Calculated properties

WC gives Ti2TaAl in P4/mmm a frequency of the lowest Γ-point optical mode (negative values denote imaginary frequencies) of 176.1 cm⁻¹. PET-OMat-S+D3(BJ) (machine-learned potential) predicts that CdZn6S7 in R3m has a frequency of the lowest Γ-point optical mode (negative values denote imaginary frequencies) of 31.06 cm⁻¹. PET-OMat-S (machine-learned potential) predicts that W2Fe3P in P63/mmc has a frequency of the lowest Γ-point optical mode (negative values denote imaginary frequencies) of 79.93 cm⁻¹. PET-OMat-S (machine-learned potential) gives Cr2Co3Sn2 in R3m a frequency of the lowest Γ-point optical mode (negative values denote imaginary frequencies) of 90.17 cm⁻¹. HSE06 hybrid DFT gives LaZn3O4 in Pm-3n a frequency of the lowest Γ-point optical mode (negative values denote imaginary frequencies) of 62.79 cm⁻¹. DFT (PBEsol) predicts that HfZr3Sb2As2 in P3m1 has a frequency of the lowest Γ-point optical mode (negative values denote imaginary frequencies) of 84.52 cm⁻¹. DFT (PBEsol) gives Hf2VGe2 in P4/mbm a frequency of the lowest Γ-point optical mode (negative values denote imaginary frequencies) of 74.75 cm⁻¹. PET-OMat-S (machine-learned potential) gives TiMnCoSn in F-43m a frequency of the lowest Γ-point optical mode (negative values denote imaginary frequencies) of 218.6 cm⁻¹. PET-OMat-S (machine-learned potential) predicts that Tm3PbGe in Pm-3m has a frequency of the lowest Γ-point optical mode (negative values denote imaginary frequencies) of 27.90 cm⁻¹. r2SCAN meta-GGA gives La2Pd4P3 in I-4m2 a frequency of the lowest Γ-point optical mode (negative values denote imaginary frequencies) of 66.18 cm⁻¹. PET-OMAD-S+D3(BJ) (machine-learned potential) gives C2H8IN in C2/m (at 4.5 gigapascals) (remark: doubtful: it relaxed to a cell whose proportions differ from the given one's by over 8%) a frequency of the lowest Γ-point optical mode (negative values denote imaginary frequencies) of 47.49 cm⁻¹. r2SCAN+D3(BJ) gives C4H5BrClN3 in P-1 a frequency of the lowest Γ-point optical mode (negative values denote imaginary frequencies) of 47.97 cm⁻¹. HSE06 hybrid DFT gives Ca2Au3Ga in R-3m a frequency of the lowest Γ-point optical mode (negative values denote imaginary frequencies) of 37.54 cm⁻¹. DFT (PBEsol) gives SrZrTeO6 in P312 a frequency of the lowest Γ-point optical mode (negative values denote imaginary frequencies) of 85.21 cm⁻¹, a one-third of the trace of the high-frequency dielectric tensor of 3.705, an energy at which optical absorption first reaches 10 per micrometre of 3.860 eV, a 589 nm reflectivity of 12.23 %, an optical constant n at 589 nm of 2.076 and a k at 589 nm of 0.000. SevenNet-0 (machine-learned potential) gives ZrNb6C2N5 in Imm2 a frequency of the lowest Γ-point optical mode (negative values denote imaginary frequencies) of -165.1 cm⁻¹. DFT (PBEsol) gives NbNi5 in C2/m a frequency of the lowest Γ-point optical mode (negative values denote imaginary frequencies) of 167.6 cm⁻¹.